{"formula": "BaHgSe2", "sg": "No. 38", "xc": "r2SCAN+D3(BJ)+SOC", "me* [m₀]": 0.42}
{"formula": "CaPdO3", "sg": "No. 182", "xc": "HSE", "remark": "doubtful", "me* [m₀]": 2.00}
{"formula": "Li2Na2HfTe4", "sg": "C222", "xc": "rev-vdW-DF2", "remark": "doubtful", "me* [m₀]": 0.79}
{"formula": "SrAg2SiS3Se", "sg": "No. 1", "xc": "r²SCAN", "me* [m₀]": 0.27}
{"formula": "NiC2N2Se2", "sg": "No. 12", "xc": "mBJ", "remark": "doubtful", "me* [m₀]": 1.78}
{"formula": "CaY2S3O", "sg": "No. 8", "xc": "vdW-DF2", "me* [m₀]": 1.05}
{"formula": "YGaN2", "sg": "No. 115", "xc": "r²SCAN", "me* [m₀]": 0.23}
{"formula": "ordered Zn0.5Cd0.5Se0.25Te0.75", "sg": "No. 38", "xc": "LDA", "me* [m₀]": 0.06}